crystal & functional & remark & breaking Mo-F bond distance at the TS [Å] & TS imaginary mode frequency with a frozen slab (absolute value) [1/cm] & net Bader charge of the adsorbate at the transition state [e] & zero-point energy contribution to the forward activation barrier [eV] \\
\hline
MoF5_ads → MoF4_ads + F_ads on silicon-terminated Mo5Si3(110) & rev-vdW-DF2 & it probably has a faster way to split & 2.65 & 81 & -1.85 & -0.01 \\
*Mo(PF3)5 → *Mo(PF3)4 + *PF3 on the Si-terminated (110) facet of Mo3Si & rev-vdW-DF2 & - & 2.74 & 28 & -0.58 & 0.00 \\
dissociation of MoF6* into MoF5* and F* on Si-terminated hexagonal MoSi2(10-11) & rev-vdW-DF2 & the surface itself rearranges & 2.96 & 46 & -2.32 & 0.01 \\
dissociation of adsorbed MoF2 into adsorbed MoF and F on Mo(110) & rev-vdW-DF2 & - & 2.29 & 70 & -0.64 & -0.03 \\
Mo(NH3)F6* → Mo(NH3)F5* + F* on the Mo/N-terminated β-Mo2N(001) surface & rev-vdW-DF2 & the program warned about an electronic state & 2.62 & 107 & -1.58 & -0.02 \\